HfTa2C2 (space group Immm) was studied in PET-OMAD-S (machine-learned potential), where its G_VRH equals 142.0 GPa, its E_Hill equals 349.9 GPa, its ν (Hill average) equals 0.233, its polycrystalline longitudinal sound velocity equals 5.400 km s⁻¹, its S-wave velocity of the polycrystalline material equals 3.188 km s⁻¹ and its Θ_D (elastic) equals 442.5 K.

monoclinic ZnHg4SSeTe3 (space group Cm) was studied in PET-MAD-S 1.6+D3(BJ) (machine-learned potential), where its G_VRH equals 15.05 GPa, its E_Hill equals 40.68 GPa, its ν (Hill average) equals 0.352, its polycrystalline longitudinal sound velocity equals 2.955 km s⁻¹, its S-wave velocity of the polycrystalline material equals 1.414 km s⁻¹ and its Θ_D (elastic) equals 152.3 K.

Within PBEsol, tetragonal Mg4ZnS5 (space group I4/m) is found to have a G_VRH of 53.31 GPa, an E_Hill of 131.3 GPa, a single-crystal elastic constant C11 of 151.6 GPa, a single-crystal elastic constant C12 of 47.87 GPa and a single-crystal elastic constant C13 of 45.47 GPa.

orthorhombic InB3AsBi3 (space group Amm2) was studied in PBEsol, where its G_VRH equals 35.89 GPa, its E_Hill equals 91.46 GPa, its ν (Hill average) equals 0.274, its polycrystalline longitudinal sound velocity equals 3.830 km s⁻¹, its S-wave velocity of the polycrystalline material equals 2.136 km s⁻¹ and its Θ_D (elastic) equals 251.2 K.